Calculated properties

r2SCAN-L gives AgNi8In3 intermetallic [R3m] (under 5 GPa) a density of states within about 0.4 eV of the Fermi level of 1.040 states/eV per atom. rMS-RPBEl predicts that SrCaBi6 intermetallic [Cmmm] (P4/mmm ordering) has a density of states within about 0.4 eV of the Fermi level of 0.486 states/eV per atom. PBEsol predicts that Bi [Pnma] has a density of states within about 0.4 eV of the Fermi level of 0.486 states/eV per atom. LDA predicts that SrMnZn3 [Pm-3m] (remark: not the ground state) has a density of states within about 0.4 eV of the Fermi level of 0.983 states/eV per atom and a largest spin moment on one atom of 2.444 μB. rev-vdW-DF2 predicts that HfTiAsSb [P63mc] has a density of states within about 0.4 eV of the Fermi level of 0.700 states/eV per atom. r2SCAN+D3(BJ) gives C6H12AgN2O8 [P-1] (-1.2% (001) biaxial strain) a density of states within about 0.4 eV of the Fermi level of 0.097 states/eV per atom, an energy relative to the unstrained cell of 0.242 meV/atom and a mean in-plane stress, positive in tension of -0.377 GPa. r2SCAN+rVV10 predicts that Ga3B3N4As2 [Amm2] has a density of states within about 0.4 eV of the Fermi level of 0.144 states/eV per atom. PBEsol predicts that V11Mn intermetallic [Immm] has a density of states within about 0.4 eV of the Fermi level of 1.417 states/eV per atom, a shear modulus (Hill average) of 41.20 GPa, a Young's modulus (Hill average) of 115.9 GPa, a Poisson's ratio (Hill average) of 0.406, a longitudinal speed of sound in a polycrystal of 6.232 km/s and a transverse speed of sound in a polycrystal of 2.475 km/s. r2SCAN predicts that cesium chromium sulfide (CsCrS2) [Immm] (non-spin-polarized) has a density of states within about 0.4 eV of the Fermi level of 0.843 states/eV per atom and an energy relative to the ferromagnetic start of 449.3 meV per Cr atom. PBEsol gives HfFe2Al intermetallic [P4/mmm] (ordered P4/mmm structure with 33% unlike-atom pairs) a density of states within about 0.4 eV of the Fermi level of 1.190 states/eV per atom, a largest spin moment on one atom of 0.292 μB and an energy relative to the Fm-3m order of 76.62 meV/atom. r2SCAN predicts that MoGa2 intermetallic [P6222] (+1.5% (0001) biaxial strain) has a density of states within about 0.4 eV of the Fermi level of 0.383 states/eV per atom, an energy relative to the unstrained cell of 7.771 meV/atom and a mean in-plane stress, positive in tension of 4.732 GPa. mBEEF predicts that manganese platinum nitride (Mn3PtN) [P-4m2] has a density of states within about 0.4 eV of the Fermi level of 0.419 states/eV per atom and a largest spin moment on one atom of 3.517 μB. vdW-DF3-opt1 predicts that La2NiPtGa4Al8 [I4/mmm] has a density of states within about 0.4 eV of the Fermi level of 0.224 states/eV per atom. rMS-RPBEl predicts that Ti4Si5Ge3 [Cm] has a density of states within about 0.4 eV of the Fermi level of 0.299 states/eV per atom. r2SCAN predicts that titanium ruthenium nickel silicide (Ti2RuNi2Si5) [I4mm] (ordered I4mm structure with 69% unlike-atom pairs) has a density of states within about 0.4 eV of the Fermi level of 0.446 states/eV per atom and an energy relative to the P4/mmm order of 7.800 meV/atom. r2SCAN predicts that In3Al5N7P [P3m1] has a density of states within about 0.4 eV of the Fermi level of 0.115 states/eV per atom. PBEsol+U gives gadolinium cobalt germanide (GdCo2Ge2) [I4/mmm] (+4.5% shear, axes [001] and [100]) a density of states within about 0.4 eV of the Fermi level of 0.708 states/eV per atom and a largest spin moment on one atom of 6.936 μB. r2SCAN gives Sc8Au6ZnIn intermetallic [C2/m] a density of states within about 0.4 eV of the Fermi level of 0.697 states/eV per atom. r2SCAN+rVV10 gives scandium thallium carbide (ScTl3C3) [P63/mmc] a density of states within about 0.4 eV of the Fermi level of 0.177 states/eV per atom. r2SCAN predicts that manganese iridium rhodium selenide (Mn3IrRhSe8) [Cm] (under 1 GPa) (remark: not the ground state) has a density of states within about 0.4 eV of the Fermi level of 0.277 states/eV per atom, a spin polarisation near the Fermi level of 65.97 % and a largest spin moment on one atom of 4.254 μB. HSE06 gives YAuZn intermetallic [Pnma] a density of states within about 0.4 eV of the Fermi level of 0.492 states/eV per atom. PBEsol predicts that ZrTiN2 [C2] (-3% biaxial strain in the (010) plane) has a density of states within about 0.4 eV of the Fermi level of 0.369 states/eV per atom, an energy relative to the unstrained cell of 34.67 meV/atom and a mean in-plane stress, positive in tension of -18.45 GPa. rev-vdW-DF2 gives nickel oxide (NiO) [Pca21] (using the SnO cell parameters) a density of states within about 0.4 eV of the Fermi level of 0.997 states/eV per atom. r2SCAN predicts that La3Pt3Bi4 intermetallic [I-43d] (-1% (001) biaxial strain) has a density of states within about 0.4 eV of the Fermi level of 0.760 states/eV per atom, an energy relative to the unstrained cell of 1.643 meV/atom and a mean in-plane stress, positive in tension of -1.019 GPa.